Computed values

With r2SCAN, we obtain for a 2D sheet of Hf₂ZrTiS₈ a mean distance to the nearest neighbour of 2.489 Å, a height between the outermost atoms of 2.900 Å, a lattice constant a of 6.238 Å, a lattice constant b of 7.209 Å, a mean distance from Hf to its 6 nearest neighbours of 2.535 Å and a mean distance from Zr to its 6 nearest neighbours of 2.558 Å.
Calculations on a (001) surface slab of tantalum carbide (around 11 angstroms thick, outermost tantalum swapped out for hafnium) with PBEsol yield a mean distance to the nearest neighbour of 2.197 Å, a height between the outermost atoms of 8.926 Å and a distance from a replaced site to the nearest atom of the rest of the film of 2.180 Å.
Calculations on NiZnAl₄(100) surface in I422 (t_film = 9.1 Å) with PBEsol yield a mean distance to the nearest neighbour of 2.423 Å, a distance between the film's outermost nuclei of 7.504 Å and a shortest distance between two atoms of 2.378 Å.
Calculations on the (100) surface of ZrTiSi2 in Pmn21 (7.5 Å film) with PBE yield a mean distance to the nearest neighbour of 2.505 Å, a distance between the film's outermost nuclei of 5.751 Å and a shortest distance between two atoms of 2.385 Å.
With PBE, we obtain for HfZrN₂(112̄0) surface in P6̄m2 (t_film = 4.8 Å) a mean distance to the nearest neighbour of 2.114 Å, a distance between the film's outermost nuclei of 3.060 Å and a shortest distance between two atoms of 2.055 Å.
With PBEsol, we obtain for the (0001) surface of ZnGaAl in R-3m (6.9 Å film) a mean distance to the nearest neighbour of 2.541 Å, a distance between the film's outermost nuclei of 4.781 Å and a shortest distance between two atoms of 2.500 Å.
With PBEsol, we obtain for zinc-blende ZnTe(110) surface (t_film = 6.4 Å) a mean distance to the nearest neighbour of 2.589 Å, a distance between the film's outermost nuclei of 4.656 Å and a shortest distance between two atoms of 2.576 Å.
Calculations on SnSiO₄(100) surface in P4̄2₁m (t_film = 6.7 Å) with PBEsol yield a mean distance to the nearest neighbour of 1.790 Å, a distance between the film's outermost nuclei of 6.514 Å and a shortest distance between two atoms of 1.687 Å.
Calculations on the (001) surface of TiAu4 in I4/m (5.9 Å film) with PBEsol yield a mean distance to the nearest neighbour of 2.780 Å, a distance between the film's outermost nuclei of 3.954 Å and a shortest distance between two atoms of 2.710 Å.
With PBE, we obtain for the (11-20) surface of BiCu in P63/mmc (11.1 Å film) a mean distance to the nearest neighbour of 2.690 Å, a distance between the film's outermost nuclei of 8.805 Å and a shortest distance between two atoms of 2.595 Å.
Calculations on WMo₆(112̄0) surface in R3̄ (t_film = 11.7 Å) with PBEsol yield a mean distance to the nearest neighbour of 2.610 Å, a distance between the film's outermost nuclei of 10.52 Å and a shortest distance between two atoms of 2.543 Å.
Calculations on a 2D sheet of MoSeTe in P3m1 (2-layer stack) with PBE+D3(BJ) yield a mean distance to the nearest neighbour of 2.595 Å, a height between the outermost atoms of 10.10 Å and a mean spacing of the layers of 6.604 Å.
Calculations on the (0001) surface of Y2O3 in R-3c (5.0 Å film) with PBEsol yield a mean distance to the nearest neighbour of 2.095 Å, a distance between the film's outermost nuclei of 3.695 Å and a shortest distance between two atoms of 2.056 Å.
Calculations on rutile molybdenum dioxide(100) surface (t_film = 7.0 Å) with PBE yield a mean distance to the nearest neighbour of 1.944 Å, a distance between the film's outermost nuclei of 6.653 Å and a shortest distance between two atoms of 1.920 Å.
With r2SCAN+D3(BJ), we obtain for a 2D sheet of PbGa₂GeTe₂ in C2/m (1 monolayer) a mean distance to the nearest neighbour of 2.594 Å, a height between the outermost atoms of 8.559 Å, a lattice constant a of 4.224 Å and a lattice constant b of 7.333 Å.
With PBEsol, we obtain for PbCdSSe(112̄0) surface in R3m (t_film = 4.2 Å) a mean distance to the nearest neighbour of 2.568 Å, a distance between the film's outermost nuclei of 2.168 Å and a shortest distance between two atoms of 2.470 Å.
Calculations on a (110) surface slab of gold (around 9 angstroms thick, outermost gold swapped out for copper) with PBEsol yield a mean distance to the nearest neighbour of 2.567 Å.
Calculations on Nb₃S₄(0001) surface in P6₃/m (t_film = 6.7 Å) with r2SCAN yield a mean distance to the nearest neighbour of 2.401 Å, a distance between the film's outermost nuclei of 5.941 Å and a shortest distance between two atoms of 2.303 Å.
With PBE+D3(BJ), we obtain for a 2D sheet of WMoSe₃Te in C2/m (1 monolayer) a mean distance to the nearest neighbour of 2.565 Å, a height between the outermost atoms of 3.576 Å, a lattice constant a of 3.338 Å and a lattice constant b of 5.775 Å.
With PBEsol, we obtain for Sc₃InN₄(110) surface in P4/mmm (t_film = 6.8 Å) a mean distance to the nearest neighbour of 2.195 Å, a distance between the film's outermost nuclei of 4.616 Å and a shortest distance between two atoms of 2.151 Å.
Calculations on WRuO₄(100) surface in Cmmm (t_film = 13.6 Å) with PBE yield a mean distance to the nearest neighbour of 1.929 Å, a distance between the film's outermost nuclei of 13.50 Å and a shortest distance between two atoms of 1.802 Å.
Calculations on Cd₅S₃Se₂(112̄0) surface in R3m (t_film = 8.5 Å) with PBE yield a mean distance to the nearest neighbour of 2.539 Å, a distance between the film's outermost nuclei of 7.077 Å and a shortest distance between two atoms of 2.493 Å.
Calculations on SrZn₂Sb₂(112̄0) surface in P3̄m1 (t_film = 6.7 Å) with PBEsol yield a mean distance to the nearest neighbour of 2.765 Å, a distance between the film's outermost nuclei of 4.841 Å and a shortest distance between two atoms of 2.624 Å.
Calculations on the (11-20) surface of SrCd2Sb2 in P-3m1 (4.8 Å film) with PBE yield a mean distance to the nearest neighbour of 2.956 Å, a distance between the film's outermost nuclei of 2.902 Å and a shortest distance between two atoms of 2.863 Å.